| Crystal | Symmetry | Functional | Volume [Å³/atom] |
|---|---|---|---|
| ordered Ge0.25Si0.75O2 | Pmmm | GGA-PBEsol | 8.3 |